Computed values

Formula  Symmetry  Method  Result  experiment
monoclinic CaMnIrO₆  P2₁  r2SCAN+rVV10  crystallographic density D_x 6.40 g/cm^3; decomposition energy ΔE_d (compound minus competing phases) 139 meV per atom; cohesive energy E_c 5.07 eV/atom; total DOS at the Fermi energy 0.06 per eV per atom  -
MnV2O5  C2/c  r2SCAN+U  maximum local magnetic moment 4.07 μB; magnetisation μ_0M 0.96 T; min(E_non-FM) − E_FM 10 meV per magnetic atom  -
hexagonal ordered Cs₀.₇₅Rb₀.₂₅Te  P-6m2  r2SCAN+rVV10  formation energy from the elements -1.03 eV/atom  -
cubic trilithium antimonide  Pm-3n  DFT-PBE  crystallographic density D_x 3.30 g/cm^3; decomposition energy ΔE_d (compound minus competing phases) 25 meV per atom; cohesive energy E_c 2.50 eV/atom  Li3Sb (phase not stated): density = 3.21 g/cm³ (290 K)